Simulation summary

a Si vacancy near the interface of SiO2 on Si(111), 7.8 Å into the Si from interface 2, at a site bonded to 4 Si, Fermi level at the VBM of Si, against Si by r2SCAN meta-GGA (remark: one site in one model; not checked against measurements) → formation energy (q = +2) 4.34 eV, formation energy (q = +1) 4.06 eV, formation energy (q = -2) 5.29 eV
H/Ge(111) at a coverage of one H on every top-layer Ge atom, etch step (*Ge)GeH(OH)2 + HF(g) → *GeH + GeHF(OH)2(g) (HF breaking the last Ge-Ge back bond), cell area 1.25 nm² by HSE06-D3(BJ)//r2SCAN+rVV10 (remark: its k-points omit Γ, so the gap may be too wide) → calculated HOMO–LUMO gap of the thin slab before the step, including surface states 1.82 eV, E_HOMO − E_vac of the slab before reaction -4.92 eV, E_LUMO − E_vac of the slab before reaction -3.10 eV, calculated HOMO–LUMO gap of the thin slab at the transition state, including surface states 1.83 eV, calculated electronic gap of the thin product slab (surface states included, no gas-phase products present) 1.82 eV, top of the slab's occupied states relative to vacuum at the end of the step, with any evolved gas removed -4.87 eV
amorphous Ga-Zn oxide (Ga:Zn = 2:1), Ga atom (bonded to 4 O; 3.46 Å from the defect) at interstitial H (charge +1; as a hydroxyl; nearest metals Ga at 2.4 Å, Ga at 2.5 Å, Zn at 2.5 Å, Ga at 2.6 Å and Ga at 3.4 Å) by r2SCAN meta-GGA (remark: such values missed their lab check; a learned potential made the glass; includes a lasting rearrangement of the glass) → ⁷¹Ga quadrupolar coupling constant C_Q 19.7 MHz, quadrupolar asymmetry 0.67
rutile tin dioxide (space group P4_2/mnm, no. 136), C_O, total spin moment of 1 μB in the +3 charge state and 0 μB in the +2 charge state by HISS (remark: it has rearranged away from the named sites; the same atoms are lower as another defect; a lower electronic state was found; one vibration describes it poorly; such values missed their lab check) → SHR in charge state +3, from the geometry of charge state +2 46, effective phonon energy ħΩ in charge state +3, along the +3/+2 configuration coordinate 52 meV, SHR in charge state +2, from the geometry of charge state +3 74, effective phonon energy ħΩ in charge state +2, along the +3/+2 configuration coordinate 23 meV
heavily doped ZnTe (F-43m) with 3.12% substitution of Zn by Na ([Na] = 5.6×10²⁰ cm⁻³), neutral dopant repeated periodically, cell clamped at the dopant-free r2SCAN+rVV10 lattice, SO coupling ignored by TASK on r2SCAN geometries (remark: the same calculation in HSE06 missed its lab check) → calculated change in Eg on adding as many holes to the undoped host in jellium 0.012 eV, absorption-edge upshift ΔE (undoped host + jellium, same hole concentration p) 0.293 eV, m*h,opt of the undoped host at matched carrier density with jellium compensation 0.520 mₑ, unscreened intraband plasma energy ħω_p of the undoped host cell charged with an equal number of holes in jellium 1.21 eV
gallium nitride, Na_Ga, charge -1, Cs but nearly C3v symmetry, local vibrational mode: the 7th highest of 8, mostly of atoms other than the defect's Na, in a phonon gap by r2SCAN meta-GGA → fraction of the mode's kinetic energy on one N atom 2.20 Å from the defect Na atom 0.33, mode kinetic energy fraction on N at 2.19 Å from the defect Na atom (higher value of 2 such neighbors) 0.18, fractional contribution to the mode's kinetic energy from the smaller contributor of 2 nitrogen atoms 2.19 Å from the defect's sodium 0.16, fractional contribution of the defect's sodium atom to the kinetic energy of the mode 0.07, fraction of the mode's kinetic energy on one N atom 2.22 Å from the defect Na atom 0.03
bare monoclinic ZrO2(-111), surface Zr atom (bonded to 6 O, and to N of the adsorbate; 1.3 Å below the adsorbate-free surface's top heavy atom) beside intact adsorbed NMe3, coverage 0.75 per nm² by PBEsol ΔSCF on r2SCAN+rVV10 geometries (remark: its lab check passed, but had no case like this; less sure for a transition metal in a compound) → Zr 3d5/2 CLS relative to the substrate component -0.03 eV
O vacancy capturing one H in amorphous In-Sn-O (In:Sn = 1:1), averaged over sites, EF = CBM, ½O2 and ½H2 references by HISS (remark: a learned potential made the glass; not checked against measurements; some of its traps are shallow in r2SCAN, and may ionise in a larger cell; at some sites another trap is over 1 eV lower) → defect formation energy, q = -1 4.58 eV
Br/Si(100)-(2×1) with Br-Si-Si-Br dimers, etch step (*Si)SiBr3 + Cl2(g) → *SiCl + SiBr3Cl(g) (Cl2 breaking the last Si-Si back bond; once the site has reacted with 2 Br2), cell area 1.18 nm² by HSE06-D3(BJ)//r2SCAN+rVV10 (remark: includes the strain of a crowded layer; its k-points omit Γ, so the gap may be too wide; may include the relief of strain in an etched pit) → calculated electronic gap of the thin product slab (surface states included, no gas-phase products present) 1.97 eV, top of the slab's occupied states relative to vacuum at the end of the step, with any evolved gas removed -6.26 eV, vacuum-aligned lowest unoccupied level of the product slab, free of gaseous products -4.29 eV
bare (001) surface of monoclinic HfO2, surface O atom (bonded to 2 Hf, and to Al of the adsorbate; 0.1 Å below the adsorbate-free surface's top heavy atom; one of 2 alike) beside intact adsorbed AlCl3, at a coverage of 0.95/nm² by r2SCAN ΔSCF on r2SCAN+rVV10 geometries (remark: its lab check passed, but had no case like this; the surface is metastable, as it has a lower form; at best metastable, as a reacted form is lower) → O 1s binding energy (referenced to the vacuum level of the adsorbate-free surface, calibrated to one measured line) 535.84 eV, O 1s CLS relative to the substrate component -0.21 eV, initial-state contribution to the O 1s core-level shift relative to the substrate peak -0.40 eV, core-hole screening contribution to the O 1s BE shift relative to the substrate signal 0.19 eV
tetragonal niobium trialuminide (space group I4/mmm, no. 139), Cl_i, p(Cl2) = 1 bar, compound formation neglected by PBEsol on rescaled r2SCAN geometries (remark: not checked against measurements) → log₁₀ solubility of Cl (Cl/host atomic ratio) at 100 °C -68.2, log₁₀ solubility of Cl (Cl/host atomic ratio) at 400 °C -39.6, log₁₀ solubility of Cl (Cl/host atomic ratio) at 800 °C -26.3
the aqueous cleavage of the Ti-O bond of Ti(OH)3-OTi(OH)3 (a cluster model of TiO2) by HF, 2 further explicit waters, etchant at 1 mol/L, a path on which the metal first binds the new group by r2SCAN-D4/SMD//B3LYP-D4 (remark: this method missed its lab check; the metal has fewer neighbors than in many solids, so may react far more easily than its film; the metal may hold too few waters; ωB97M-V's barriers on metals are below measured ones; forms with a further bridge, which can be much lower, were left out) → free energy of activation ΔG_act (25 °C, max. rise from reactants or any prior minimum) 57.1 kJ mol⁻¹, decadic logarithm of the Eyring–Polanyi rate per bond in s⁻¹ at 25 °C with etchant at 1 mol dm⁻³ 2.8
4H-silicon carbide (space group P6_3mc, no. 186), nearest-neighbor Si_C–Va_C pair, h and k C sites, moment 1 μB for q = +1 and 0 μB for q = 0, metastable structure for q = +1 by r2SCAN meta-GGA (remark: such values missed their lab check) → PL FWHM (0 K, electron capture, initial charge +1) 0.37 eV, emission linewidth at 0 K for hole capture by the 0 charge state 0.35 eV
substitutional Nb on the Pd site in amorphous Pd80Si20, avg. over sites by RPBE on r2SCAN geometries (remark: not checked against measurements; a learned potential made the glass; other atoms move most in some hops; some hops end in hardly any well; sites were chosen for an easy hop of the host's atom) → migration barrier into a neighboring Pd vacancy 0.35 eV
Mg replacing W at the (211) twin in C11b-structured WSi2, one impurity atom per 0.85 nm² by DFT (PBEsol) (remark: not checked against measurements) → ΔE_seg for the lowest-energy segregation site, bulk WSi2 substitutional reference (negative = attractive) -1.04 eV
gallium arsenide, Ag_Ga, total spin moment of 2 μB in the 0 charge state and 1 μB in the -1 charge state by HSE06 hybrid DFT (remark: such barriers missed their lab check, and real ones can be far lower) → Marcus-theory energy barrier to electron capture, initial charge 0 2.34 eV, nonradiative hole capture barrier in the Marcus approximation, charge state -1 before capture 0.12 eV
cubic tantalum (space group Im-3m, no. 229), Zn diffusing interstitially by optB86b-vdW on r2SCAN geometries (remark: not checked against measurements) → highest saddle-point energy along the Zn diffusion path relative to bulk Zn 4.27 eV
h-BN (space group P63/mmc), C on B's site next to Mg on B's site, at the measured lattice, charge +1, spin 1/2, about C1 symmetry, nucleus: N with 2 B at 1.42 to 1.43 Å and 1 Mg at 1.97 Å, with the most spin by HSE06 hybrid DFT → isotropic part of the nitrogen-14 hyperfine tensor 45.3 MHz, ¹⁴N anisotropic hyperfine constant b (A∥ = a + 2b) 29.1 MHz, e²Qq/h (¹⁴N) 3.20 MHz, η_EFG 0.48, spin-up minus spin-down electron count in the atom's Voronoi cell 0.564 electrons, integrated s spin density inside the atomic PAW sphere 0.023 electrons
Si–Ge bond oxidation in SiH(GeH3)2-GeH3 (SiGe model cluster) by aqueous ClO⁻, multistep oxidation in 1 M etchant with 3 extra explicit solvent waters by ωB97M-V/C-PCM//B3LYP-D4 (remark: this method missed its lab check) → free energy of the pre-reaction complex with respect to the isolated reactants at 25 °C 41.3 kJ mol⁻¹, relative Gibbs energy of TS1 (Si-O formation, 25 °C, separated reactants taken as zero) 41.0 kJ mol⁻¹, Gibbs free energy change for forming the intermediate adduct from the separated reactants at 25 °C 38.0 kJ mol⁻¹, relative Gibbs free energy of transition state 2 vs. separated reactants, Ge–O bond forming, Si–Ge and O–Cl bonds breaking, at 25 °C 58.8 kJ mol⁻¹, ΔG of the product complex vs. separated reactants (25 °C) -361.4 kJ mol⁻¹
gas-phase dissociative electron attachment e⁻ + MnCp(CO)(CNMe) → Mn(CO)(CNMe)⁻ + Cp, CNMe: methyl isocyanide by PBE0-D3(BJ)//ωB97X-D3(BJ) (remark: not checked against measurements; a ground state's spin is unsure; an electronic state is unsure) → reaction threshold energy from thermochemistry at 0 K 2.70 eV
N in place of one Sc atom 2.6 Å below the Sc-terminated ScSi(010) surface, axes c < a < b, N relaxes off the site by r2SCAN+rVV10 on rescaled rev-vdW-DF2 geometries (remark: the same calculation in rev-vdW-DF2 missed its lab check on pure metals) → E_form(N_Sc) with respect to NH3(g) − 3/2 H2(g) and solid Sc 3.54 eV
amorphous SiO2 with 2.1 OSiMe3 and 2.1 OH per nm², O atom (in O3; bonded to 2 O) of reacted O3 (turned into CH3O3 (with CH3 from the slab, on Si)), coverage 0.69 per nm² by PBEsol ΔSCF on r2SCAN+rVV10 geometries (remark: not checked against measurements; one small patch, and a learned potential made the glass; the surface is metastable, as it has a lower form; other products may be lower; less sure, as electrons probably drifted into a level that the hole pulls down) → O 1s core-level shift relative to O bonded to 2 O in gas-phase O3 -7.64 eV
orthorhombic titanium disilicide (space group Cmcm, no. 63), cleavage on the (100) plane, C49 structure, axes a < c < b, cut through an atomic plane whose atoms are split between the two faces, 1 Ti + 1 Si per cell outermost on one face and 1 Ti + 3 Si per cell on the other by r2SCAN meta-GGA (remark: r2SCAN probably overstates the clean faces' magnetism; this cut was chosen for its relaxed work, and a flat one may break fewer bonds) → rigid decohesion energy at an opening of 0.15 Å 0.133 J m-2, rigid decohesion energy at an opening of 0.3 Å 0.443 J m-2, rigid decohesion energy at an opening of 0.45 Å 0.856 J m-2, rigid decohesion energy at an opening of 0.6 Å 1.310 J m-2, rigid decohesion energy at an opening of 0.8 Å 1.902 J m-2, rigid decohesion energy at an opening of 1.05 Å 2.532 J m-2
hexagonal molybdenum phosphide (space group P-6m2, no. 187), Ta_Mo by PBEsol on r2SCAN geometries (remark: not checked against measurements) → dissolution energy of Ta with elemental bulk Ta and Mo as reference states -0.30 eV